Calculated properties

We ran RPBE//r2SCAN+rVV10 on S adsorbed on clean Ag(111), coverage 4.6 nm⁻² (0.86 nm² surface cell) (remark: a rebuilt layer, which a real surface needn't reach; r2SCAN+rVV10 missed its lab check on level shifts) and found that its φ is 5.12 eV and its ΔΦ relative to the unmodified surface is 0.86 eV.

We ran binary-encounter-Bethe (BEB) theory on G0W0 levels//ωB97X-D3(BJ) on gaseous pyrazole (remark: not checked against measurements) and found that its total electron ionization cross section at 10 eV is 0.0912 Å², its total electron ionization cross section at 12 eV is 0.704 Å², its total electron ionization cross section at 15 eV is 1.72 Å², its total electron ionization cross section at 20 eV is 3.88 Å², its total electron ionization cross section at 30 eV is 7.26 Å² and its total electron ionization cross section at 50 eV is 10.2 Å².

When a V_N+H defect near the interface of a pseudomorphic Al0.25Ga0.75N film on GaN(0001) (1.6 Å into the Al0.25Ga0.75N from interface 2, the N face, (000-1), of GaN against Al0.25Ga0.75N) is calculated with DFT (r2SCAN) (remark: one site in one model; the passivant doesn't stay bonded at the defect; not checked against measurements), the ΔE(passivation) with H2 molecules as the source or sink of atoms, for εF at midgap in GaN (negative values exothermic) is 0.18 eV.

We ran a mean-field microkinetic model on r2SCAN+rVV10//rev-vdW-DF2 (worse than guessing on published processes) on thermal ALD, NiCp2/O2/NH3, Ni on Ni(111) (doses: 10 Pa for 2 s then 100 Pa for 10 s then 100 Pa for 10 s, with 5 s purges) (remark: this model missed its lab check; the model has no sink for the precursor's carbon, so any that stays limits growth; saturation is unsure, as dense layers rebuild the surface; self-limited growth, with solid C favoured) and found that its net Ni atom uptake per ALD cycle at 200 °C is 0.44 atoms/nm².

When the etch step O2(g) → O (on 1 Mo and 1 S) + O (on 3 Mo) (O2 breaking its O-O bond) on monolayer MoS2, with one top S in 16 missing (1.40 nm² cell) is calculated with transition-state theory on HSE06-D3(BJ)//r2SCAN+rVV10 (remark: not checked against measurements; a lower path may exist; a spin crossing wasn't calculated), the log₁₀[k(25 °C)/s⁻¹] for reaction from the adsorbed complex is -9.5, the log₁₀[k(250 °C)/s⁻¹] for reaction from the adsorbed complex is 0.4 and the log₁₀[k(600 °C)/s⁻¹] for reaction from the adsorbed complex is 5.6.

We ran LAK on r2SCAN geometries on an In atom (with a share of the trapped electrons; neighbours O at 2.11, 2.21, 2.23 and 2.24 Å; nearest metal In at 2.81 Å; 2.28 Å from the defect) at an O vacancy holding one H (charge -1; as H on metal; the missing O was bonded to 4 In; nearest metals In at 2.0 Å, In at 2.3 Å, In at 2.3 Å, In at 2.3 Å and In at 3.6 Å) in a-In-Ga-O (cation ratio In:Ga = 3:1) (remark: such values missed their lab check, which had only other elements; a learned potential made the glass; it may ionize in a larger cell; metals trap two of the electrons, and in HSE06 such forms are almost never as stable as charge +1; the sign means little, as η is near 1) and found that its indium-115 quadrupolar coupling C_Q is -322 MHz and its ηQ is 0.85.

We ran r2SCAN+rVV10//rev-vdW-DF2 on the reaction SiClF* → SiCl* + F* on Co/Si-terminated CoSi2(110) (remark: not checked against measurements) and found that its reaction energy E_rxn, non-interacting separate adsorbates is -0.37 eV.

We ran DFT (r2SCAN) on an O vacancy holding one H in amorphous In-Zn oxide (In:Zn = 5:1) (charge -1, with H bonded to In at 1.75 Å, In at 2.37 Å, and 2.58 Å from the nearest O) (remark: a learned potential made the glass; this method's wavenumbers just missed their lab check) and found that its top harmonic frequency among the H vibrations is 1642 cm^-1 and its net Bader charge of H is -0.39 e.